First-principles data

Ag8Be4MoSn2TaTe16 (#1) was studied in r2SCAN+rVV10, where its density equals 6.12 g/cm³, its energy above competing phases equals 154 meV/atom and its cohesive energy equals 3.28 eV/atom. Within r2SCAN+rVV10, Bi3Cl4MoNbO8 (#11) is found to have a density of 6.20 g/cm³, an energy above competing phases of 36 meV/atom and a cohesive energy of 4.72 eV/atom. Within r²SCAN, Be3Cu2Pd (#164) is found to have a density of 7.09 g/cm³, an energy above competing phases of 20 meV/atom, a cohesive energy of 4.13 eV/atom and a states at Fermi level of 0.27 per eV per atom. Ge2O6Sn (#136) was studied in r²SCAN, where its density equals 6.51 g/cm³, its energy above competing phases equals 36 meV/atom and its cohesive energy equals 4.92 eV/atom. CeNb2C3 (C2/m) was studied in r²SCAN, where its density equals 7.72 g/cm³, its cohesive energy equals 7.08 eV/atom and its states at Fermi level equals 0.429 per eV per atom. CsH2RbSSe (#11) was studied in r2SCAN+rVV10, where its density equals 3.15 g/cm³, its energy above competing phases equals 33 meV/atom and its cohesive energy equals 2.89 eV/atom. NaZn2Ta2F15 (P2/c) was studied in r²SCAN, where its density equals 4.45 g/cm³, its energy above competing phases equals 42 meV/atom and its cohesive energy equals 4.83 eV/atom. Within r²SCAN, MoSbTi (#139) is found to have a density of 7.75 g/cm³, an energy above competing phases of 260 meV/atom, a cohesive energy of 4.40 eV/atom and a states at Fermi level of 0.69 per eV per atom. Within r2SCAN+rVV10, K2Ag8MnAl5F28 (P2/m) is found to have a density of 4.96 g/cm³, an energy above competing phases of 16 meV/atom and a cohesive energy of 4.46 eV/atom. Within r2SCAN+rVV10, InO2Rb (#122) is found to have a density of 5.14 g/cm³ and a cohesive energy of 4.02 eV/atom. Within r²SCAN, Co3GeSc2 (#194) is found to have a density of 6.52 g/cm³, a cohesive energy of 4.80 eV/atom and a states at Fermi level of 0.507 per eV per atom. Within r2SCAN+rVV10, AsCaCs (#129) is found to have a density of 3.78 g/cm³, an energy above competing phases of -107 meV/atom and a cohesive energy of 3.10 eV/atom. Within r²SCAN, AlPtRuSbTa2 (#160) is found to have a density of 11.79 g/cm³, an energy above competing phases of 76 meV/atom and a cohesive energy of 6.22 eV/atom. Within r2SCAN+rVV10, F2KRb (#194) is found to have a density of 3.39 g/cm³, an energy above competing phases of 11 meV/atom and a cohesive energy of 3.81 eV/atom. Within r2SCAN+rVV10, magnesium aluminum oxide spinel is found to have a density of 3.60 g/cm³, an energy above competing phases of -33 meV/atom and a cohesive energy of 6.26 eV/atom. Measurements on it find a density of 3.6 g/cm³ (spinel, 298 K) and a cohesive energy of 6.101 eV per atom. Within r²SCAN, NbSiO (Cmcm) is found to have a density of 6.00 g/cm³, a cohesive energy of 5.79 eV/atom and a states at Fermi level of 0.324 per eV per atom.